{"compound": "ordered MgS0.8Te0.2", "space_group": "I-4", "method": "HSE", "remark": "doubtful: it includes the strain energy of another functional's geometry", "E_f [eV per atom]": -1.42}
{"compound": "Ba2AsBr", "space_group": "R-3m", "method": "SevenNet-l3i5 (machine-learned potential)", "E_f [eV per atom]": -1.66}
{"compound": "SnSiO4", "space_group": "R3m", "method": "MACE-MPA-0 (machine-learned potential)", "E_f [eV per atom]": -2.18}
{"compound": "ZrPt8", "space_group": "I4/mmm", "method": "PET-OMat-S (machine-learned potential)", "E_f [eV per atom]": -0.52}
{"compound": "Zr3PtS2Se6", "space_group": "P2/m", "method": "r2SCAN+D3(BJ)", "E_f [eV per atom]": -1.26}
{"compound": "C30H36Br2N2O4", "space_group": "P-1", "method": "TM", "remark": "doubtful: it includes the strain energy of another functional's geometry", "E_f [eV per atom]": -0.23}
{"compound": "V2Cr4C3N3", "space_group": "P3m1", "method": "r2SCAN+rVV10", "E_f [eV per atom]": -0.48}
{"compound": "C14H12F4I2N2", "space_group": "P21/c", "method": "optB88-vdW", "remark": "doubtful: it includes the strain energy of another functional's geometry", "E_f [eV per atom]": -0.29}
{"compound": "La3HfN2", "space_group": "I4/mmm", "method": "r²SCAN", "E_f [eV per atom]": -1.07}
{"compound": "Ca2Ag2MnNi7", "space_group": "Pm", "method": "r2SCAN+rVV10", "E_f [eV per atom]": -0.03}
{"compound": "RuGaC", "space_group": "P21/m", "method": "mBEEF", "remark": "doubtful: it includes the strain energy of another functional's geometry", "E_f [eV per atom]": 0.48}
{"compound": "Ti3IrPdIn3", "space_group": "P-6", "method": "GGA-PBEsol", "E_f [eV per atom]": -0.49}
{"compound": "HfTiAsB", "space_group": "P63mc", "method": "OFR2", "E_f [eV per atom]": -0.85}
{"compound": "Ta4HfSSe9", "space_group": "R3m", "method": "rVV10", "E_f [eV per atom]": -0.83}
{"compound": "IrPt", "space_group": "Pm-3m", "method": "HSE", "remark": "doubtful: it includes the strain energy of another functional's geometry", "E_f [eV per atom]": 0.39}
{"compound": "MgAg2GeTe4", "space_group": "I-42m", "method": "AM05", "E_f [eV per atom]": -0.23}
{"compound": "Hf5P4", "space_group": "I4/m", "method": "GGA-PBEsol", "E_f [eV per atom]": -1.01}
{"compound": "Ca4RhAg3", "space_group": "R-3m", "method": "GGA-PBEsol", "E_f [eV per atom]": -0.29}
{"compound": "Zr3NbCN3", "space_group": "Amm2", "method": "GGA-PBEsol", "E_f [eV per atom]": -1.54}
{"compound": "TlBiSTe", "space_group": "R3m", "method": "r²SCAN", "E_f [eV per atom]": -0.41}
{"compound": "Ag7Pt2", "space_group": "I4/mmm", "method": "r²SCAN", "E_f [eV per atom]": -0.01}
{"compound": "Cs2SCl4Br2", "space_group": "I4/mmm", "method": "SCAN", "remark": "doubtful: it includes the strain energy of another functional's geometry", "E_f [eV per atom]": -1.19}
{"compound": "MgAgPt3Si", "space_group": "R3m", "method": "DFT-LDA", "remark": "doubtful: it includes the strain energy of another functional's geometry", "E_f [eV per atom]": -0.59}
{"compound": "Hf5Te6Se2", "space_group": "C2/m", "method": "OFR2", "remark": "doubtful: it includes the strain energy of another functional's geometry", "E_f [eV per atom]": -1.00}